- GaS/Ga$_2$S$_3$ heterobilayer with polar α-In$_2$Se$_3$-type Ga$_2$S$_3$, 1×1 overlayer on a 1×1 polar layer strained to match it, going from the state polarized away from GaS to the state polarized toward it: HSE06 on r2SCAN+rVV10 geometries (remark: not checked against measurements) change in the mean electrostatic potential at GaS's atoms relative to the polar layer's 1.659 V